{"compound": "monoclinic ZrO2", "space_group": "P21/c", "system": "Nb on Zr's site, charge 0, spin 1/2, about C1 symmetry, nucleus: Nb with 7 O at 2.00 to 2.27 Å, part of the defect and with the most spin", "method": "PBEsol on HSE06 geometries", "remark": "not checked against measurements", "C_Q(⁹³Nb) [MHz]": 105}